Computed values

When Bᵢ× in ZrTaSi [P4/nmm, #129] (supercell of 24 atoms) is calculated with DFT (r2SCAN), the D(E) averaged from about 0.4 eV below to about 0.4 eV above EF is 0.399 states/eV per atom.
We ran DFT (r2SCAN) on Nb_Ni in Ti₂Ni [Fd-3m, #227] (1-in-8 replacement) and found that its D(E) averaged from about 0.4 eV below to about 0.4 eV above EF is 0.996 states/eV per atom.
When Bi_Se (next to 2 Pt and 1 Sn) in SnPtSe₄ [C2/m, #12] (1-in-24 replacement) is calculated with r²SCAN+D3(BJ), the substitution energy E_sub is 1.07 eV.
We ran PET-MAD-S 1.6 (machine-learned potential) on the MgY₂Sc(110) surface [P4/mmm, #123] (film 12.4 angstroms in thickness) and found that its γ_surf is 1.05 J/m^2.